{"formula": "Y:Hf₀.₅Zr₀.₅O₂ in the antipolar Pbca phase, 6.25 cation% Y, with compensating V_O on 1.56% of O sites", "case": "coherent with the (001) plane of the polar phase at +3% biaxial strain, in its own most stable orientation, one SQS supercell (Hf₁₅Zr₁₅Y₂O₆₃)", "xc": "PBEsol", "remark": "not checked against measurements", "energy relative to the polar Pca21 film [meV per formula unit]": -24.5}
{"formula": "atomic N adsorbed on bare CoSi2(111), ending in a Si-Co-Si trilayer", "case": "coverage 0.91 per nm²", "xc": "rev-vdW-DF2", "remark": "not checked against measurements; a bond of the surface opens", "adsorption energy (negative if bound) [eV]": -5.56, "adsorption energy (against half a free N2 molecule) [eV]": -0.40}
{"formula": "CH₂C(CH₂)O_ads on ruthenium (101̄5)", "xc": "r²SCAN+rVV10//rev-vdW-DF2", "remark": "the same calculation in rev-vdW-DF2 missed its lab check", "formation energy (against CH4(g), H2O(g) and H2(g)) [eV]": 1.72}
{"formula": "cubic BN", "case": "substitutional sulfur impurity at the nitrogen site (S(N)), charge state +1", "xc": "PBEsol", "on-site force constant of S (in any direction) [eV/Å²]": 41.3}
{"formula": "Al₂O₃ (amorphous, 7.2 surface F per nm²)", "case": "surface Al atom (bonded to 2 F and 2 O, and to O of the adsorbate; 1.2 Å below the adsorbate-free surface's top heavy atom) beside adsorbed atomic O, 0.90 nm⁻² coverage", "xc": "r²SCAN on r²SCAN+rVV10 geometries", "remark": "one small patch, and a learned potential made the glass; the surface is metastable, as it has a lower form; a bond of the surface opens", "Bader charge of Al (ground state) [e]": 2.51, "Bader charge of Al (with the core hole, counting its charge) [e]": 3.00}
{"formula": "SiH₃Cl* dissociation to SiH₃* + Cl* on Si-terminated RhSi(011), a MnP-type structure indexed with b < a < c", "xc": "rev-vdW-DF2", "remark": "the saddle is mainly another motion than the bond's breaking", "Si-Cl distance in the transition state (breaking bond) [Å]": 2.14, "magnitude of the transition state's imaginary frequency (rigid slab) [cm-1]": 19, "net Bader charge on the adsorbate in the transition state [e]": -0.01, "zero-point correction to the forward barrier [eV]": -0.01}
{"formula": "Si-O hydrolysis step in acidic wet etching of low-k OSG (modeled by the Si(CH₃)₂(OH)-OSi(OH)₃ cluster) with aqueous H₃O⁺", "case": "3 added explicit waters, c(etchant) = 1 mol/L, along the associative path", "xc": "B3LYP-D4/C-PCM", "remark": "this method missed its lab check; probably too high, as the hydronium must stay beside the bond", "Gibbs energy rise at 25 °C (between the two points that set ωB97M-V's barrier) [kJ/mol]": 104.1}
{"formula": "perovskite SrHfO₃ supercell of 8 formula units with 1 Hf replaced by Y and another 1 by Nb", "case": "lowest-energy config. found, stress = 0, SG P1̄", "xc": "r²SCAN+rVV10", "remark": "not checked against measurements", "share of O in the valence band edge": 0.85, "share of Y in the valence band edge": 0.10, "share of Nb in the conduction band edge": 0.60, "share of Hf in the conduction band edge": 0.24, "share of O in the conduction band edge": 0.12}
{"formula": "Mo", "sg": "Im-3m", "case": "in tension along [100], other stresses relaxed", "xc": "r2SCAN", "strain energy (at 15% tensile strain) [meV/atom]": 300.9}
{"formula": "Si-Ge bond breaking by NH₃(aq) in SiGe modeled as a SiH₂(GeH₃)-GeH₃ cluster", "case": "direct reaction in 1 M etchant without forming an adduct, 3 extra explicit solvent waters", "xc": "r²SCAN-D4/SMD//B3LYP-D4", "remark": "this method missed its lab check; the change with temperature is unreliable; ωB97M-V's barriers for Ge and SiGe are far above those from measured etch rates", "log10 of the Eyring rate per bond in s⁻¹ (80 °C, 1 mol/L of etchant)": -6.7}
{"formula": "Ge(100)-(2×1), with one SH and one H on each dimer, and every SH on the same side of the row", "case": "etch step (*Ge)2(*GeH)Ge(SH) + HF(g) + HF(g) → (*Ge)2(*GeH)GeF + HF(g) + H2S(g) (HF replacing SH, with a second HF as the proton's relay), at a site where one Ge atom starts bonded to S at 2.26, Ge at 2.45, Ge at 2.46, Ge at 2.50 Å, 1.28 nm² cell", "xc": "transition-state theory on rev-vdW-DF2//r²SCAN+rVV10", "remark": "r2SCAN+rVV10 missed its lab check on barriers; the products lie above the transition state", "log10 of the rate constant of crossing the barrier in s⁻¹ (from the adsorbed state, 25 °C)": 0.8, "log10 of the rate constant of crossing the barrier in s⁻¹ (from the adsorbed state, 250 °C)": 5.5, "log10 of the rate constant of crossing the barrier in s⁻¹ (from the adsorbed state, 600 °C)": 8.0}
{"formula": "gaseous CuCl(NH3)", "case": "name: amminechlorocopper", "xc": "ωB97M-V without VV10//ωB97X-D3(BJ)", "dipole moment [D]": 9.01}
{"formula": "HF + Ge(OH)(GeH₃)₃ reaction yielding H₂O + GeF(GeH₃)₃ in water", "case": "1 M undissociated species in pure water, implicit solvent only", "xc": "ωB97M-V/C-PCM//B3LYP-D4", "remark": "checked against only a few measurements", "Gibbs energy of reaction at 25 °C [kJ/mol]": -28.9}
{"formula": "gas-phase reaction Ru(hfac)2(CO)2 → Ru(hfac)(CO)2 + hfac", "case": "hfac: hexafluoroacetylacetonate", "xc": "a collision-limit estimate on ωB97M(2)//PBE0-D3(BJ) with Lindemann falloff", "remark": "not checked against measurements", "log10 of an upper bound on the rate constant in s⁻¹ (300 °C, in 100 Pa of N2)": -10.7}
{"formula": "gaseous SiEt(OMe)⁺", "case": "doublet, cation of: ethyl(methoxo)silicon", "xc": "ωB97X-D3(BJ)", "Si-C distance (center to ligand) [Å]": 1.873, "Si-O distance [Å]": 1.567, "C-Si-O angle [degrees]": 115}
{"formula": "near-interfacial nitrogen vacancy in the Si₃N₄/Si(111) system", "case": "d = 2.9 Å from interface 2 into a-Si₃N₄, local coordination 3 × Si", "xc": "HSE06", "remark": "one site in one model; shallow levels aren't counted; includes a wider rearrangement of the stack", "stable charge with the Fermi level at the VBM of Si [e]": 1, "stable charge with the Fermi level at the CBM of Si [e]": -1}